Simulation summary

r2SCAN and r2SCAN+rVV10 gives Cs2PdI2Cl4 [I4/mmm] a low-frequency dielectric constant of 17.8.

r2SCAN+U and HSE06 predicts that MnZrF6 [R-3] has a low-frequency dielectric constant of 6.6.

r2SCAN and HSE06 gives orthorhombic BaCu₂Ge₃O₉·H₂O [No. 63] a low-frequency dielectric constant of 10.2.

r2SCAN and r2SCAN+rVV10 gives WMo2Se4S2 [P3m1] a low-frequency dielectric constant of 11.8.

DFT (r2SCAN) predicts that tetragonal SrCa₂SbN [No. 123] has a low-frequency dielectric constant of 27.4.

r2SCAN and PBEsol+U gives orthorhombic AuCrGeSe₃ [No. 63] a low-frequency dielectric constant of 44.4.

r2SCAN and r2SCAN+rVV10 predicts that PtSeS [C2/m] has a low-frequency dielectric constant of 13.8.

r2SCAN and r2SCAN+rVV10 predicts that orthorhombic Sr₃BiP [No. 62] has a low-frequency dielectric constant of 17.6.